DFT results

compound & symmetry & case & theory & result & observed \\
\hline
Ca3TeO6 & P21/c & - & r2SCAN+rVV10 & shear modulus 70 GPa; Young's modulus 179 GPa & - \\
Ca3BiO6 & R-3 & - & DFT-r2SCAN & volume 15.2 Å³ per atom & - \\
zincblende BeTe & - & (110) face & r2SCAN+rVV10 & ionization potential (IP) 5.48 eV & - \\
CaP & P-62m & - & r2SCAN+rVV10 & density 2.47 g/cm³; ΔE vs. competing phases -29 meV atom⁻¹; cohesion energy 4.17 eV atom⁻¹ & - \\
ω-Zr & P6/mmm & (10-11) surface & DFT-r2SCAN & workfunction 3.78 eV & Zr (P63/mmc): work function 4.09 eV \\
InNbO3 & Fd-3m & - & DFT-r2SCAN & density 5.74 g/cm³; ΔE vs. competing phases 67 meV atom⁻¹; cohesion energy 5.74 eV atom⁻¹; density of states at the Fermi level 0.05 per eV per atom & - \\
Mg3ZnS4 & P-43m & (210) face & DFT-r2SCAN & surface formation energy 0.87 J/m² & - \\
LiGeCl3 & R3c & (10-11) face & r2SCAN+rVV10 & surface formation energy 0.25 J/m² & - \\
TaFeB3 & Cmcm & - & r2SCAN+DMFT at 600 K with a fixed double counting & magnetic-ion PDOS normalized to the total DOS at the poorer DMFT gap edge (0 when the gap is absent or determined by a wide band) 0.00 % & - \\
Sr2NiWO6 & P21/c & - & DFT-r2SCAN & ΔHf -2.64 eV atom⁻¹ & - \\
Ca8As5Br & I-4 & - & r2SCAN+rVV10 & magnetization M 0.00 μB per atom & - \\
Ga2GeSe & I-42d & - & DFT-HSE06 & calculated band-gap energy 1.20 eV & - \\